Simulation summary

formula, system, functional, remark, result
a-In-Ga-O (cation ratio In:Ga = 1:1), "Ga atom (bonded to 4 O; 2.50 Å from the defect) at interstitial H (charge +1; as a hydroxyl; nearest metals Ga at 2.5 Å, In at 2.7 Å, In at 2.7 Å, Ga at 2.8 Å and In at 3.1 Å)", LAK on r2SCAN geometries, such values missed their lab check; a learned potential made the glass, ⁷¹Ga NMR quadrupolar coupling parameter C_Q -19.8 MHz
amorphous In-Ga-Zn oxide (In:Ga:Zn = 2:1:3), "O atom (bonded to 2 In, 1 Ga and 1 Zn; 2.22 Å from the defect) at interstitial H (charge +1; as a hydroxyl; nearest metals Zn at 2.4 Å, In at 2.5 Å, Zn at 2.7 Å, In at 2.7 Å and Ga at 3.0 Å)", LAK on r2SCAN geometries, such values missed their lab check; a learned potential made the glass; includes a lasting rearrangement of the glass, ¹⁷O quadrupolar coupling constant C_Q -3.52 MHz
amorphous phase of In-Ga-Zn-O with 5:1:3 cation stoichiometry, "O atom (bonded to 2 In and 2 Zn; 3.01 Å from the defect) at an O vacancy (charge +2; the missing O was bonded to 1 In and 3 Zn; nearest metals Zn at 2.2 Å, In at 2.2 Å, Zn at 2.3 Å, Zn at 2.3 Å and In at 2.8 Å)", r²SCAN, such values missed their lab check; a learned potential made the glass, ¹⁷O quadrupolar coupling constant C_Q -2.10 MHz; quadrupolar asymmetry parameter ηQ 0.32
"hydroxylated α-Al2O3(0001), with 15.3 bridging OH per nm²", "ordered monolayer of the aminosilane C15H33NSi (O-H* + R-SiMe2(NMe2) → O-SiMe2R* + HNMe2, R = undec-10-enyl), 2.04 molecules per nm², 2 per cell", r2SCAN+rVV10 on rev-vdW-DF2 geometries, this kind of calculation missed its lab check; such changes were mostly too negative, "work function shift relative to the uncoated surface, from the vacuum potential step in the absence of band bending 0.57 eV"
"breaking of the germanium–oxygen bond of Ge(OH)3-OSiH3, a cluster mimicking the oxide formed from SiGe, by the F⁻ ion in water", "explicit solvation by 4 further H2O, 1 mol dm⁻³ etchant, by an associative mechanism", ωB97M-V/SMD//B3LYP-D4, this method missed its lab check, ΔG‡ at 25 °C (maximum rise in G from the reactants or any prior minimum) 58.4 kJ/mol; log10 of the pseudo-first-order Eyring rate constant per bond in s⁻¹ at 25 °C and 1 mol/L etchant 2.6; log_10 of the per-bond second-order Eyring rate constant (M⁻¹ s⁻¹) at 25 °C in the dilute limit 3.3
amorphous Ta2O5, "reaction Ta-O + HBr → Ta-Br + H-O of one molecule with one Ta-O bond, at one 1.9 Å bond picked for a low transition state and for a low product, with the attacked Ta bonded to 5 O, and the leaving O to 2 Ta at an angle of 147° to the bond", transition-state theory on r2SCAN+rVV10, not checked against measurements; a learned potential made the glass; the attacked bond doesn't fully break; no tunnelling or back reaction, "common logarithm of the preexponential factor A in s⁻¹ (T = 25 °C, zero-point contribution included) 13.3; common logarithm of the preexponential factor A in s⁻¹ (T = 400 °C, zero-point contribution included) 12.8; common logarithm of the preexponential factor A in s⁻¹ (T = 900 °C, zero-point contribution included) 12.7"
the gas-phase dissociative ionization e⁻ + Pd(OH)(hfac) → Pd(hfac) + OH⁺ + 2 e⁻, hfac: hexafluoroacetylacetonato, B2GP-PLYP-D3(BJ)//ωB97X-D3(BJ), not checked against measurements, minimum energy thermochemically required for the reaction at 0 K 15.23 eV
gas-phase protolysis SiCl(CH3)3 + CH3C(O)OH → SiCl(CH3)2(OC(CH3)(O)) + CH4, -, transition-state theory with Eckart tunneling on r2SCAN-D4//ωB97X-D3(BJ), the same calculation in ωB97M-V missed its lab check on rates, "log10 rate constant (cm3 molecule-1 s-1, 100 °C, high-P limit) -33.5; log10 rate constant (cm3 molecule-1 s-1, 200 °C, high-P limit) -29.8; log10 rate constant (cm3 molecule-1 s-1, 300 °C, high-P limit) -27.3; log10 rate constant (cm3 molecule-1 s-1, 400 °C, high-P limit) -25.5"